DFT results

At the r2SCAN + spin-orbit coupling level, orthorhombic intermetallic Cr2Pd6Pt (space group #69) shows a m_orb(Cr) for M ∥ b of 0.027 μB and a Cr orbital magnetic moment (spin quantization axis along a) of 0.044 μB. According to r²SCAN, amorphous Sr0.7Mg0.3O1 on GaN (remark: a learned potential made the glass) has a gate insulator density ρ_ins of 4.090 g/cm^3 and an electronic contribution to the insulator's dielectric constant of 3.262.